First-principles data

According to PET-OMat-S (machine-learned potential), Ge substituting for As in Sr2As (I4/mmm) (1 in 10) has a ΔE$_{sub}$ of 1.14 eV.